Computed values

HfO2 on GaN(0001), Hf atom (bonded to 4 O at 2.07 to 2.12 Å and 3 N at 2.42 to 2.61 Å; 2.6 Å from the defect's centre; 0.8 Å into the amorphous HfO2 from the interface at the N face (000-1) of GaN) at an N dangling bond (backed by three Ga) (charge -1; 0.9 Å into the GaN from the interface at the N face (000-1) of GaN) in a stack by HSE06 ΔSCF (remark: atoms' shifts narrowly missed their lab check; one small model of the interface; the frozen core made Hf's shifts 21% too large in test molecules) => Hf 4f core-level shift with respect to the mean binding energy in the interior of a-HfO2 without the defect -0.01 eV
monoclinic ZrO2 (P21/c), Nb on Zr's site next to interstitial F, charge -1, spin 1/2, about C1 symmetry, nucleus: O with 3 Zr at 2.16 to 2.26 Å and 1 Nb at 2.19 Å, 2.19 Å from the atom with the most spin by r²SCAN on HSE06 geometries => quadrupolar coupling constant χ of oxygen-17 -0.81 MHz, integrated spin magnetization in the atom's Voronoi volume 0.035 electrons
bare Ge(111), with adatoms and rest atoms (2×2), etch step CH3Cl(g) → CH3 (on 1 Ge) + Cl (on 1 Ge) (CH3Cl breaking its C-Cl bond), 1.66 nm² cell by r²SCAN+rVV10 (remark: not checked against measurements) => initial-state adsorption energy Ead (negative for binding) -0.36 eV, relative energy of the product (separated reactants = 0) -2.08 eV
AlSb (F-43m) with a substitutional carbon concentration of 1.1×10²¹ cm⁻³ (6.25% of the antimony sublattice), periodic array of neutral dopants, at the undoped r2SCAN+rVV10 lattice, no spin-orbit coupling by LAK on r²SCAN geometries (remark: the same calculation in HSE06 missed its lab check) => rigid-band optical mass of the undoped host at the same hole density 0.446 m_0, rigid-band unscreened plasma energy of the pristine host at equal hole density 1.82 eV